{"formula": "CaIrPb2", "sg": "Cmcm", "case": "+2% biaxial strain parallel to (001), zero out-of-plane strain", "xc": "DFT-PBEsol", "electronic DOS in a window of about ±0.2 eV centered on the Fermi energy [states/eV per atom]": 0.526, "strain energy per atom [meV per atom]": 8.751, "average of the two in-plane principal stresses (tension taken as positive) [GPa]": 2.790}